4H-SiC [P6$_3$mc], Na at an interstitial site (Na$_\text{i}$), 4H, q = +1, without phonon-carrier scattering, isotropic average | HSE06 (partly with r²SCAN force constants) + T-matrix and Boltzmann transport (remark: the same calculation in r2SCAN missed its lab check on dopants that give free carriers; the defect's scattering is probably a little low; from a small supercell, whose images affect the defect strongly) | n$_{defect}$ for a 10% reduction in κ$_L$ at 300 K: 1.5e+19 cm^-3 | n$_{defect}$ for a 50% reduction in κ$_L$ at 300 K: 2.9e+20 cm^-3